DFT results

[HSE06 + spin-orbit coupling] Ga0.125In0.875Sb–Al0.0625In0.9375Sb heterointerface, coherently strained to (001)-oriented InSb (remark: a layer has next to no gap): CBO (Al0.0625In0.9375Sb relative to Ga0.125In0.875Sb) = 0.133 eV, VBO (Ga0.125In0.875Sb relative to Al0.0625In0.9375Sb) = 0.051 eV, calculated energy gap of Ga0.125In0.875Sb = -0.024 eV, calculated energy gap of Al0.0625In0.9375Sb = 0.160 eV
[r2SCAN+rVV10] trigonal silicon nitride (10-10) covered by dicopper tin trisulfide (010): separation work = 1.66 J m-2, minimum interfacial distance = 2.04 Å, interface dipole potential step ΔV = 1.09 eV
[r2SCAN] HfC on β-Ga2O3(001): interfacial energy = -2.32 J m-2
[r2SCAN+rVV10] monoclinic zirconia(11-1) covered by platinum digermanide (010) (remark: this method failed a lab check: work of separation): separation work = 0.86 J m-2
[r2SCAN with HSE06 band edges] tungsten disilicide deposited on silicon(001), with Ca segregation (remark: this method failed its lab check): n-type Schottky barrier height = 0.32 eV, p-type Schottky barrier height = 0.80 eV
[r2SCAN+rVV10] bismuth tantalate (010) covered by V6Si5(110): minimum interfacial distance = 1.61 Å, interface dipole potential step ΔV = 1.63 eV
[r2SCAN+rVV10] nickel(110) covered by zinc gallate (110) (remark: this method missed its lab check): out-of-plane static permittivity of the film's bulk crystal = 10.5, ion-clamped dielectric constant of the film's bulk crystal perpendicular to the film plane = 3.87
[r2SCAN+rVV10 with HSE06 band edges] P-43m Cu3NbSe4(110) on Ia-3 AgSbF6(110): VBO (Cu3NbSe4 relative to AgSbF6) = 2.85 eV, CBO (Cu3NbSe4 relative to AgSbF6) = 1.66 eV
[r2SCAN+rVV10] R-3c Al2O3(0001) on P-6m2 WN(0001) (remark: an idealized interface; this method failed its lab check): frozen-ion inverse interfacial capacitance = -1.0 m²/F, clamped-ion equivalent oxide thickness change ΔEOT = -0.3 Å
[r2SCAN+rVV10 with HSE06 band edges] Fm-3m Mg2Sn(111) on P63/mmc YSF(0001): VBO (Mg2Sn relative to YSF) = 3.41 eV, CBO (Mg2Sn relative to YSF) = -0.08 eV
[r2SCAN+rVV10 with HSE06 band edges] tantalum(111)/Ge2As2Te5(0001) stack (remark: this method failed a lab check: a barrier's change between two metals on one substrate): n-type Schottky barrier height = 0.43 eV, p-type Schottky barrier height = 0.02 eV
[r2SCAN+rVV10] beryllium oxide (11−20) (wurtzite type)–gallium(010) interface (remark: this method failed a lab check: a work of adhesion's change between two substrates): ideal work of separation (W_sep) = 0.36 J m-2, W_ad (capped at 2γ_metal) = 0.36 J m-2, angle of contact = 137 °
[r2SCAN+rVV10 with HSE06 band edges] rhodium monotelluride (10-10)/ScPdSb(110) stack (remark: this method failed a lab check: a barrier's change between two metals on one substrate): n-type Schottky barrier height = 0.53 eV, p-type Schottky barrier height = -0.13 eV
[r2SCAN+rVV10] CaO2H2(0001) covered by strontium fluoride (111): separation work = 0.43 J m-2, minimum interfacial distance = 1.68 Å, interface dipole potential step ΔV = 1.21 eV
[r2SCAN+rVV10 with HSE06 band edges] CaAg(010)/silicon carbide (110) (F-43m) stack (remark: this method failed a lab check: a barrier's change between two metals on one substrate): n-type Schottky barrier height = 0.82 eV, p-type Schottky barrier height = 1.41 eV
[r2SCAN+rVV10] KPrS2(0001) covered by tantalum hemicarbide (0001): minimum interfacial distance = 3.69 Å, interface dipole potential step ΔV = 2.51 eV
[r2SCAN+rVV10] P63/mcm Ta5N6(0001) on P63/mmc Ti(0001): separation work = 5.26 J m-2, minimum interfacial distance = 2.07 Å, contact potential difference Φ(Ta5N6) − Φ(Ti) = -0.70 eV
[HSE06] interfacial arsenic impurity on silicon lattice sites, epitaxial CoSi2(111) on Si(111), type A, 1.95×10¹⁴ per cm² (remark: an idealized interface; the same calculation in r2SCAN failed its lab check): n-type Schottky barrier height = 0.16 eV, p-type SBH = 1.00 eV
[HSE06 + spin-orbit coupling] In0.5Al0.0625Ga0.4375P–In0.5Al0.4375Ga0.0625P heterointerface, coherently strained to (110)-oriented GaAs: VBO (In0.5Al0.0625Ga0.4375P relative to In0.5Al0.4375Ga0.0625P) = 0.187 eV, calculated energy gap of In0.5Al0.0625Ga0.4375P = 2.014 eV
[r2SCAN with HSE06 band edges] largely disordered Ta3Ba on amorphous Al2O3 with 7 O/nm² between them (remark: a learned potential made the glass; doubtful): p-type Schottky barrier height = 5.171 eV
[r2SCAN+rVV10 with HSE06 band edges] hexagonal gallium nitride (0001)A/Ag2SiS3(10-1) heterointerface: VBO (GaN relative to Ag2SiS3) = -0.57 eV, CBO (GaN relative to Ag2SiS3) = 0.12 eV
[r2SCAN+rVV10] Ga(010) on ThO2(110) (fluorite structure) (remark: this method failed a lab check: a work of adhesion's change between two substrates): ideal work of separation (W_sep) = 1.14 J m-2, W_ad (capped at 2γ_metal) = 1.14 J m-2
[r2SCAN+rVV10 with HSE06 band edges] gallium arsenide (110)/ruthenium diarsenide (010) heterointerface: VBO (GaAs relative to RuAs2) = 0.73 eV, CBO (GaAs relative to RuAs2) = 1.04 eV
[r2SCAN] VPd3 deposited on AlGaN2(0001): interfacial energy = 1.47 J m-2